Calculations on SrAg₂P (I-4m2) with HSE yield a density of states within about 0.2 eV of the Fermi energy of 0.483 states/eV per atom and a ⟨v_F⟩ of 4.109 10⁵ m/s.
With PET-MAD-S 1.6 (machine-learned potential), we obtain for HfMo₅ (P4/mmm) an elastic tensor component C44 of 89.15 GPa, a Poisson's ratio (Hill) of 0.268, a longitudinal sound velocity v_l (polycrystalline) of 5.228 km s⁻¹, a speed of sound (shear waves, polycrystal) of 2.941 km s⁻¹ and a Debye characteristic temperature from elastic data of 382.3 K.
With r²SCAN, we obtain for LaZr₃Al₈ (P3m1) a cell volume per atom of 18.9 Å³ per atom.
With GGA-PBEsol, we obtain for AlNbO4 (P21212) a bulk modulus B_0 of 211 GPa.
Calculations on CuRhF₄ (Cmmm) with r²SCAN+D3(BJ) (remark: without LO-TO splitting) yield a highest phonon wavenumber at q = 0 (without LO–TO splitting) of 491 cm^-1.
With PBEsol+D3(BJ), we obtain for ordered Mg₀.₅Zn₀.₅S₀.₅Se₀.₂₅Te₀.₂₅ (Pm) a calculated band gap of 1.93 eV.
Calculations on W₂VMo (Fm-3m) (on the lattice of Nb2VMo) with MACE-MPA-0 (machine-learned potential) (remark: without LO-TO splitting) yield a highest phonon wavenumber at q = 0 (without LO–TO splitting) of 234 cm^-1.
With GGA-PBEsol, we obtain for Sr₄SbBiO (I4mm) (remark: doubtful: two programs disagree under PBEsol) an average high-frequency dielectric constant of 9.281 and a direction-averaged n(0) of 3.046.